- Mg2Pd3Ag3 (#47): r2SCAN elastic constant (C11) 160 GPa, elastic constant (C12) 82.9 GPa, elastic constant (C13) 105 GPa, elastic constant (C22) 160 GPa, elastic constant (C23) 98.5 GPa, elastic constant (C33) 149 GPa
- C13H28N2O13 (#1): r2SCAN+rVV10 nearest neighbours (H–O) 0.98 Å, nearest neighbours (H–N) 1.01 Å, nearest neighbours (C–H) 1.09 Å, nearest neighbours (C–O) 1.25 Å